Calculated properties

Crystal & Space group & Theory & Remark & Incompressibility [GPa] \\
\hline
Hf2N2Se & Immm & DFT (PBEsol) & - & 137 \\
orthorhombic ordered Si$_{0.5}$Ge$_{0.125}$Sn$_{0.375}$ & Cmm2, orthorhombic & DFT-LDA & - & 69 \\
monoclinic MnSbO$_{2}$I & P2$_{1}$/m, monoclinic & DFT (PBEsol) & not the ground state & 41 \\
tetragonal ZrAg$_{5}$Sb & P4/mmm, tetragonal & DFT (PBEsol) & - & 94 \\
rhombohedral ZnHfN$_{2}$ & R$\bar{3}$m, rhombohedral & DFT-LDA & - & 236 \\
orthorhombic ordered HgS$_{0.75}$Te$_{0.25}$ & Amm2, orthorhombic & PET-MAD-S 1.6 (machine-learned potential) & - & 49 \\
orthorhombic Ag$_{2}$CuIn & Pmmm, orthorhombic & PET-OMat-S (machine-learned potential) & doubtful & 89 \\
Hf2V2W3 & R-3m & SevenNet-0 (machine-learned potential) & - & 202 \\
trigonal NaLi$_{2}$YP$_{2}$ & P$\bar{3}$m1, trigonal & PET-OMat-S+D3(BJ) (machine-learned potential) & - & 57 \\
tetragonal ordered HfZn$_{0.5}$Cd$_{0.5}$ & P4/mmm, tetragonal & DFT (PBEsol) & - & 113 \\
orthorhombic CaLaZn$_{4}$ & Imm2, orthorhombic & DFT (PBEsol) & - & 55 \\
hexagonal BeZn$_{2}$STe$_{2}$ & P6$_{3}$mc, hexagonal & PET-OMAD-S (machine-learned potential) & - & 58 \\
V3HfCN3 & I4mm & MACE-MPA-0 (machine-learned potential) & - & 253 \\
tetragonal GdTi$_{2}$Mn$_{3}$ & P4/mmm, tetragonal & MACE-MPA-0 (machine-learned potential) & not the ground state & 71 \\
SrZn3O4 & Pm-3m & vdW-DF-C09 & - & 143 \\
trigonal TiWVC$_{3}$ & P3m1, trigonal & SevenNet-l3i5 (machine-learned potential) & - & 319 \\